First-principles data

Crystal  System  Method  Remark  Result
β-Si3N4(0001) with 6.0 NH2 and 6.0 NH per nm²  etch step (*N)SiF3 + MeOH(g) → *NH + SiF3(OCH3)(g) (MeOH breaking the last Si-N back bond; once the site has reacted with 2 HF; the site also has a dative bond), 1.50 nm² cell  HSE06-D3(BJ)//r²SCAN+rVV10 with a CCSD(T) cluster correction  r2SCAN+rVV10 missed its lab check on barriers; the reference surface relaxed to a lower form  reaction barrier measured from the adsorbed initial state 1.10 eV; energy of the transition state with respect to the infinitely separated reactants 0.55 eV; reverse barrier from the adsorbed products 1.59 eV
α-cristobalite SiO2(101) with 4.9 single silanols per nm²  reaction Hf-O-H* + SiH(NMe2)3 → Hf-O-SiH(NMe2)2* + HNMe2 (next cycle's ligand exchange; following O-H* + HfCl4 → O-HfCl3* + HCl and then O-HfCl3* + H2O → O-HfCl2(OH)* + HCl and then O-HfCl2(OH)* + H2O → O-HfCl(OH)2* + HCl and then O-HfCl(OH)2* + H2O → O-Hf(OH)3* + HCl; the grafted Hf is bonded to one O and one OH of the surface), 1.63 nm² cell  HSE06-D3(BJ)//r²SCAN+rVV10  r2SCAN+rVV10 missed its lab check on barriers  activation energy with respect to the adsorbed reactant 0.67 eV; E_TS − E(separated reactants) -0.50 eV; reverse barrier from the adsorbed products 1.14 eV; energetic span of the reaction path, desorption included (largest rise from any state to a later one) 0.67 eV
clean Si(001)-(2×1) surface, ε_xx = ε_yy = +3.0%  reaction Si2H6(g) → SiH3* + SiH3* (dissociative adsorption; the two halves go to facing atoms of two dimer rows) at whichever two nearby dimer atoms give the lowest path (bare Si and bare Si), slab model with a 2.51 nm² lateral cell  rev-vdW-DF2//r²SCAN+rVV10  r2SCAN+rVV10 missed its lab check on barriers; a bare dimer is flat rather than buckled in some state; a barrierless path may exist; a spin crossing wasn't calculated; on this stretched face a flat dimer may be lower  activation energy with respect to the adsorbed reactant 0.60 eV; E_TS − E(separated reactants) -0.01 eV; backward reaction barrier 2.12 eV; E_a,overall (largest energy increase from any state to a later one) 0.60 eV
otherwise hydrogen-covered silicon (110) surface  reaction SiH3CH3(g) → SiH2CH3* + H* (dissociative adsorption; SiH2CH3 goes to the Ge atom and H to the Si atom) at two bonded surface atoms (bare Si and bare Ge), slab model with a 1.25 nm² lateral cell  HSE06-D3(BJ)//r²SCAN+rVV10 with a CCSD(T) cluster correction  r2SCAN+rVV10 missed its lab check on barriers  activation energy with respect to the adsorbed reactant 0.60 eV; E_TS − E(separated reactants) 0.09 eV; backward reaction barrier 2.28 eV; E_a,overall (largest energy increase from any state to a later one) 0.60 eV
a-HfO2 (F coverage: 6.7 nm⁻²)  reaction aniline → NHPh* + H* (by N-H scission), 1.19 nm² of surface per supercell  rev-vdW-DF2//r²SCAN+rVV10  r2SCAN+rVV10 missed its lab check on barriers; includes a rearrangement of the surface; one patch of a glass that a learned potential made; the slab has a lower form  energy barrier with respect to the adsorbed state 1.26 eV
clean Si(001) 2×1  reaction SiH3CH3(g) → SiH2CH3* + H* (dissociative adsorption; SiH2CH3 goes to the C atom and H to the Si atom) at the two atoms of one dimer (bare Si and bare C), slab model with a 2.36 nm² lateral cell  rev-vdW-DF2//r²SCAN+rVV10  r2SCAN+rVV10 missed its lab check on barriers  activation energy with respect to the adsorbed reactant 0.12 eV; E_TS − E(separated reactants) -0.24 eV; backward reaction barrier 1.89 eV; E_a,overall (largest energy increase from any state to a later one) 0.12 eV
Si30B8O72 model of borosilicate glass with four B for every 15 Si  reaction B-O + NH3 → B-NH2 + H-O of one molecule with one B-O bond, for the bond with the lowest-energy transition state found  PBE0-D3(BJ) on r²SCAN+rVV10 geometries  barely checked against measurements; the glass is a bond-switching model; probably about 0.2 eV too low, to judge by coupled cluster on molecules  activation barrier ΔE‡ referenced to the molecule's most stable precursor state at the bond 1.40 eV
Ge(001)-(2×1) with all other surface sites capped by H  reaction GeH2(g) → GeH2* (addition to dangling bonds; the Ge atom bridges the two sites) at the two atoms of one dimer (bare Ge and bare Ge), slab model with a 2.56 nm² lateral cell  r²SCAN+rVV10  this method missed its lab check on barriers; no saddle was found  reaction barrier referenced to the starting point of the path 0.00 eV
five-coordinate site of α-AlF3(01-12)  ligand transfer F* + AlCl(CH3)2 → CH3* + AlFCl(CH3), which hands CH3 to a top Al atom (originally bonded to 5 F), periodic surface cell, 1.92 nm² in area  ωB97M-V//r²SCAN+rVV10  r2SCAN+rVV10 missed its lab check on barriers; a higher saddle may lie on the way; the saddle may be that of another motion  reaction barrier with respect to the adsorbed reactant 0.71 eV; E_TS − E_separated reactants -1.43 eV; reverse barrier from the adsorbed products 0.52 eV; effective barrier including desorption, defined as the largest rise from any state to a later state 2.98 eV
Mo (110), bare  reaction MoO2Cl2 → MoO2Cl2* (between the inhibitors) at a full inhibitor layer of trimethoxy(propyl)silane (bound by Si(nPr)(OMe)3 → SiC5H13O2* + CH2O* + ½ H2; 2.0 per nm²), 1.54 nm² of surface per supercell  r²SCAN+rVV10  not checked against measurements; the adsorbed precursor is ionized, so this holds only at about one per cell; the top may be a constrained point on the way into the layer  energy barrier with respect to the adsorbed state 0.04 eV
hydroxylated α-Al2O3 substrate, (0001) face, bridging OH site density 15.3 nm⁻²  reaction O-AlMe2* + O3 → O-AlMe(OOOMe)* (oxidant's insertion; following O-H* + AlMe3 → O-AlMe2* + CH4; the grafted Al is bonded to one O and one OH of the surface), slab model with a 1.37 nm² lateral cell  RPBE//r²SCAN+rVV10  not checked against measurements; a barrierless path may exist; a lower path may exist; a spin crossing wasn't calculated; its electronic state is in doubt; one determinant describes ozone poorly; the surface has already gained unpaired spins  activation energy with respect to the adsorbed reactant 0.24 eV; E_a,overall (largest energy increase from any state to a later one) 0.24 eV
Cu(111) with its terrace covered by 1.1 Cl per nm²  etch step *CuCl + *Cl → CuCl2(g) (the Cu is an adatom, and takes Cl from the terrace), periodic surface cell, 0.88 nm² in area  RPBE//r²SCAN+rVV10  not checked against measurements; a higher saddle may lie on the way; the saddle may be that of another motion  ΔE‡ 0.20 eV; reverse barrier from the adsorbed products 0.47 eV
TiN(111) capped by 1 ML O in the next-layer N positions, with one in three O bearing H  reaction O-H* + HfCp2Cl2 → O-Hf(C5H5)2Cl* + HCl (HfCp2Cl2 = dichlorobis(cyclopentadienyl)hafnium), 0.93 nm² of surface per supercell  r²SCAN+rVV10  this method missed its lab check on barriers; a lower path may exist  energy barrier with respect to the adsorbed state 1.50 eV; energy of the transition state with respect to the separated reactants 0.42 eV